formula, space group, method, remark, result
TiCoGe, "P-6m2, No. 187", PBEsol+DMFT, -, maximum PM-phase persistent d-shell moment 0.283 Bohr magnetons; highest instantaneous on-site magnetic moment of the d electrons 1.630 Bohr magnetons; quasiparticle mass enhancement 1.445
Au2CuVTe4, "P-42m, No. 111", HSE06 hybrid DFT, doubtful: two programs disagree under PBEsol, cell volume per atom 29.6 Å³ per atom